DFT results

Compound  Case  Functional  Remark  Result
methylated amorphous SiO2 (a model of SiOCH), with 2.8 Si-CH3 and 1.4 OH per nm², carrying the product of O-H* + Mo(cht)(CO)3 → O-Mo(CO)3(cht·H)*  reaction Mo(CO)3(cht·H)* + H2 → MoH(CO)3(cht·H)* + H* (with that H on an atom that held the fragment), 1.45 nm² surface unit cell, gas-phase pressure of 10 Pa  transition-state theory on r2SCAN+rVV10  not checked against measurements; a by-product's leaving isn't counted; a higher saddle may lie on the way; a product has no bond to the surface, and might desorb; one patch of a glass that a learned potential made; other bonds change too; the precursor's own reaction is doubtful; the product can fall back, so it assumes a further step that takes 1 s; the slab may have a lower form; with estimated vibrations  log10 of the net rate per site in s⁻¹ at 150 °C, ignoring competing reactions -15.2; log10 of the net rate per site in s⁻¹ at 250 °C, ignoring competing reactions -14.6; log10 of the net rate per site in s⁻¹ at 350 °C, ignoring competing reactions -14.2; log10 of the net rate per site in s⁻¹ at 450 °C, ignoring competing reactions -13.9
hydroxylated monoclinic HfO2(-111), with 2.3 terminal OH and 2.3 bridging OH per nm²  reaction O-H* + Hf(NMe2)4 → O-Hf(NMe2)3* + HNMe2 (Hf(NMe2)4 = tetrakis(dimethylamido)hafnium) at a full inhibitor layer of aniline (bound by aniline + OH* → C6H6N* + H2O; 4.6 per nm²), less one molecule per cell,, 1.31 nm² cell, gas at 10 Pa  transition-state theory on rev-vdW-DF2//r2SCAN+rVV10  not checked against measurements; a higher saddle may lie on the way; from a constrained structure, not a true saddle; with estimated vibrations  log10 of the net rate per site in s⁻¹ at 150 °C, ignoring competing reactions -46.1; log10 of the net rate per site in s⁻¹ at 250 °C, ignoring competing reactions -39.0; log10 of the net rate per site in s⁻¹ at 350 °C, ignoring competing reactions -34.1
bare Co(0001) slab  reaction Hf(NEtMe)4 → C12H31HfN4* + H* (by C-H scission; Hf(NEtMe)4 = tetrakis(ethylmethylamido)hafnium), 1.47 nm² surface unit cell, gas-phase pressure of 10 Pa  transition-state theory on rev-vdW-DF2//r2SCAN+rVV10  this method missed its lab check on sticking probabilities; assumes that the H is carried off; with estimated vibrations  log10 of the net rate per site in s⁻¹ at 150 °C, ignoring competing reactions 4.1; log10 of the net rate per site in s⁻¹ at 250 °C, ignoring competing reactions 4.1; log10 of the net rate per site in s⁻¹ at 350 °C, ignoring competing reactions 4.0; log10 of the net rate per site in s⁻¹ at 450 °C, ignoring competing reactions 4.0
bare Mo(110)  reaction Mo(CO)6 → Mo(CO)6* (between the inhibitors) at a full inhibitor layer of (dimethylamino)trimethylsilane (bound by SiMe3(NMe2) → SiC5H14N* + ½ H2; 2.0 per nm²), 1.54 nm² cell, gas at 10 Pa  transition-state theory on rev-vdW-DF2//r2SCAN+rVV10  not checked against measurements; from a constrained structure, not a true saddle; its electronic state is in doubt; other bonds change too; the inhibitors move aside, over an unknown barrier; the top may be a constrained point on the way into the layer; with estimated vibrations  log10 of the net rate per site in s⁻¹ at 150 °C, ignoring competing reactions -9.1; log10 of the net rate per site in s⁻¹ at 250 °C, ignoring competing reactions -8.0; log10 of the net rate per site in s⁻¹ at 350 °C, ignoring competing reactions -7.2
bare Cu(111) slab  reaction CoCp(CO)2 → Co(CO)2* + C5H5* (CoCp(CO)2 = dicarbonyl(cyclopentadienyl)cobalt) at a full inhibitor layer of aniline (bound by aniline → C6H6N* + ½ H2; 5.4 per nm²), 1.48 nm² surface unit cell, gas-phase pressure of 10 Pa  transition-state theory on rev-vdW-DF2//r2SCAN+rVV10  not checked against measurements; a surface atom is drawn up, over an unknown barrier; from a constrained structure, not a true saddle; its electronic state is in doubt; the final products' energy is unknown; with estimated vibrations  log10 of the net rate per site in s⁻¹ at 150 °C, ignoring competing reactions -33.1; log10 of the net rate per site in s⁻¹ at 250 °C, ignoring competing reactions -26.9; log10 of the net rate per site in s⁻¹ at 350 °C, ignoring competing reactions -22.7
TiN (100), bare  reaction [C2H5S2]* + MoCl5 → Cl* + [C2H5S2]MoCl4* at a full inhibitor layer of 1,2-ethanedithiol (bound by ethanedithiol → C2H5S2* + ½ H2; 3.4 per nm²), less one molecule per cell,, 1.78 nm² surface unit cell, gas-phase pressure of 10 Pa  transition-state theory on rev-vdW-DF2//r2SCAN+rVV10  not checked against measurements; from a constrained structure, not a true saddle; in the adsorbed product the ligand only bridges to the surface; no saddle was found; other bonds change too; the product can fall back, so it assumes a further step that takes 1 s; the reference layer relaxed to a lower form; with estimated vibrations  log10 of the net rate per site in s⁻¹ at 250 °C, ignoring competing reactions 1.4; log10 of the net rate per site in s⁻¹ at 400 °C, ignoring competing reactions 1.1; log10 of the net rate per site in s⁻¹ at 550 °C, ignoring competing reactions 0.9
a-Si3N4 with 4.3 NH2/nm² and 4.3 NH/nm²  reaction N-H* + Hf(NMe2)4 → N-Hf(NMe2)3* + HNMe2 (Hf(NMe2)4 = tetrakis(dimethylamido)hafnium) at a full inhibitor layer of benzoic acid (bound by PhCOOH + NH2* → C7H5O2* + NH3; 4.3 per nm²), less one molecule per cell,, 1.16 nm² surface unit cell, gas-phase pressure of 10 Pa  transition-state theory on HSE06-D3(BJ)//r2SCAN+rVV10  not checked against measurements; a higher saddle may lie on the way; its edge-sharing tetrahedra may be unusually reactive; one patch of a glass that a learned potential made; the slab has a lower form; with estimated vibrations  log10 of the net rate per site in s⁻¹ at 150 °C, ignoring competing reactions -45.2; log10 of the net rate per site in s⁻¹ at 250 °C, ignoring competing reactions -37.9; log10 of the net rate per site in s⁻¹ at 350 °C, ignoring competing reactions -32.9
Ru(0001)-(2×2)-O (0.25 ML, hcp sites)  reaction Ru(EtCp)2 → C14H17Ru* + H* (by C-H scission, with the H going to the surface's O; Ru(EtCp)2 = bis(ethylcyclopentadienyl)ruthenium) at a full inhibitor layer of (dimethylamino)trimethylsilane (bound by SiMe3(NMe2) → SiC3H9* + C2H6N*; 1.1 per nm²), 1.76 nm² surface unit cell, gas-phase pressure of 10 Pa  transition-state theory on r2SCAN+rVV10  not checked against measurements; from a constrained structure, not a true saddle; the inhibitors move aside, over an unknown barrier; the product can fall back, so it assumes a further step that takes 1 s; with estimated vibrations  log10 of the net rate per site in s⁻¹ at 150 °C, ignoring competing reactions -21.4; log10 of the net rate per site in s⁻¹ at 250 °C, ignoring competing reactions -20.0; log10 of the net rate per site in s⁻¹ at 350 °C, ignoring competing reactions -19.1
amorphous WO3 with 4.1 OH per nm² (a model of tungsten's native oxide), carrying the product of O-H* + Mo(NtBu)2(NMe2)2 → O-Mo(NtBu)2(NMe2)* + HNMe2  reaction Mo(NtBu)2(NMe2)* + H2 → MoH(NtBu)2* + HNMe2, 1.46 nm² surface unit cell, gas-phase pressure of 10 Pa  transition-state theory on r2SCAN+rVV10  not checked against measurements; one patch of a glass that a learned potential made; the precursor's own reaction is doubtful  log10 of the net rate per site in s⁻¹ at 150 °C, ignoring competing reactions -13.0; log10 of the net rate per site in s⁻¹ at 250 °C, ignoring competing reactions -10.0; log10 of the net rate per site in s⁻¹ at 350 °C, ignoring competing reactions -7.9; log10 of the net rate per site in s⁻¹ at 450 °C, ignoring competing reactions -6.4
W(110), with half a layer of O in threefold hollows (2×1)  reaction Ru(tmm)(CO)3 → Ru(tmm)(CO)2* + CO* (Ru(tmm)(CO)3 = tricarbonyl(trimethylenemethane)ruthenium) at a full inhibitor layer of aniline (bound by aniline → C6H6N* + ½ H2; 3.5 per nm²), 1.70 nm² cell, gas at 10 Pa  transition-state theory on optB88-vdW//r2SCAN+rVV10  not checked against measurements; from a constrained structure, not a true saddle; the final products' energy is unknown; with estimated vibrations  log10 of the net rate per site in s⁻¹ at 150 °C, ignoring competing reactions -42.0; log10 of the net rate per site in s⁻¹ at 250 °C, ignoring competing reactions -34.5; log10 of the net rate per site in s⁻¹ at 350 °C, ignoring competing reactions -29.4
amorphous TiO2 with 4.1 OH per nm², carrying the product of O-H* + MoCp2H2 → O-MoH(C5H5)2* + H2  reaction MoH(C5H5)2* + H2 → MoH2(C5H5)2* + H* (with that H on an atom that held the fragment, and then MoC10H12 leaves to the gas), 1.46 nm² cell, gas at 10 Pa  transition-state theory on optB88-vdW//r2SCAN+rVV10  not checked against measurements; an approximate top, which may be no true saddle; an upper limit; one patch of a glass that a learned potential made; with estimated vibrations  log10 of the net rate per site in s⁻¹ at 150 °C, ignoring competing reactions -4.2; log10 of the net rate per site in s⁻¹ at 250 °C, ignoring competing reactions -2.7; log10 of the net rate per site in s⁻¹ at 350 °C, ignoring competing reactions -1.6; log10 of the net rate per site in s⁻¹ at 450 °C, ignoring competing reactions -0.8
bare Ir(111) slab  reaction RuCp2 → Ru(C5H5)* + C5H5* (RuCp2 = bis(cyclopentadienyl)ruthenium), 1.02 nm² surface unit cell, gas-phase pressure of 10 Pa  transition-state theory on optB88-vdW//r2SCAN+rVV10  r2SCAN+rVV10 missed its lab check on sticking probabilities; crowded by its periodic images; from a constrained structure, not a true saddle; the adsorbed molecule has a nearly broken bond; with estimated vibrations  log10 of the net rate per site in s⁻¹ at 150 °C, ignoring competing reactions -3.8; log10 of the net rate per site in s⁻¹ at 250 °C, ignoring competing reactions -0.6; log10 of the net rate per site in s⁻¹ at 350 °C, ignoring competing reactions 1.6; log10 of the net rate per site in s⁻¹ at 450 °C, ignoring competing reactions 2.7
OH-terminated amorphous Ta2O5 (4.7 OH nm⁻²)  reaction O-[C5H13O2Si]* + MoCl5 → O-MoCl4* + [C5H13O2Si]Cl at a full inhibitor layer of trimethoxy(propyl)silane (bound by Si(nPr)(OMe)3 + H* → SiC5H13O2* + CH4O; 1.6 per nm²), 1.27 nm² surface unit cell, gas-phase pressure of 10 Pa  transition-state theory on rev-vdW-DF2//r2SCAN+rVV10  not checked against measurements; an unconfirmed saddle; one patch of a glass that a learned potential made; the slab has a lower form; with estimated vibrations  log10 of the net rate per site in s⁻¹ at 250 °C, ignoring competing reactions -7.7; log10 of the net rate per site in s⁻¹ at 400 °C, ignoring competing reactions -6.1; log10 of the net rate per site in s⁻¹ at 550 °C, ignoring competing reactions -5.1
hydroxylated monoclinic ZrO2(-111), with 4.5 bridging OH per nm², carrying the product of O-H* + MoO2(acac)2 → O-MoO2(acac)* + Hacac  reaction MoO2(acac)* + H2 → MoHO2* + Hacac, 1.33 nm² surface unit cell, gas-phase pressure of 10 Pa  transition-state theory on ωB97M-V//r2SCAN+rVV10  not checked against measurements  log10 of the net rate per site in s⁻¹ at 150 °C, ignoring competing reactions -15.7; log10 of the net rate per site in s⁻¹ at 250 °C, ignoring competing reactions -12.2; log10 of the net rate per site in s⁻¹ at 350 °C, ignoring competing reactions -9.8; log10 of the net rate per site in s⁻¹ at 450 °C, ignoring competing reactions -8.0
hydrogen-terminated 4H-SiC(0001) surface with one H bonded to each topmost Si  reaction Si-H* + Hf(NEtMe)4 → Si-Hf(NEtMe)3* + HNEtMe (Hf(NEtMe)4 = tetrakis(ethylmethylamido)hafnium), 1.56 nm² surface unit cell, gas-phase pressure of 10 Pa  transition-state theory on optB88-vdW//r2SCAN+rVV10  r2SCAN+rVV10 missed its lab check on sticking probabilities; a lower path may exist; on the hexagonally stacked one of this polytype's two terraces; the saddle may be that of another motion  log10 of the net rate per site in s⁻¹ at 150 °C, ignoring competing reactions -16.9; log10 of the net rate per site in s⁻¹ at 250 °C, ignoring competing reactions -14.6; log10 of the net rate per site in s⁻¹ at 350 °C, ignoring competing reactions -13.0; log10 of the net rate per site in s⁻¹ at 450 °C, ignoring competing reactions -11.9
OH-terminated amorphous Al2O3 (7.2 OH nm⁻²)  reaction O-H* + Ru(dmpd)2 → O-Ru(dmpd)* + Hdmpd (Ru(dmpd)2 = bis(2,4-dimethylpentadienyl)ruthenium), 2.22 nm² surface unit cell, gas-phase pressure of 10 Pa  transition-state theory on r2SCAN+rVV10  this method missed its lab check on sticking probabilities; a lower path may exist; one patch of a glass that a learned potential made; the saddle may be that of another motion; the slab has a lower form  log10 of the net rate per site in s⁻¹ at 150 °C, ignoring competing reactions -4.4; log10 of the net rate per site in s⁻¹ at 250 °C, ignoring competing reactions -3.9; log10 of the net rate per site in s⁻¹ at 350 °C, ignoring competing reactions -3.6; log10 of the net rate per site in s⁻¹ at 450 °C, ignoring competing reactions -3.3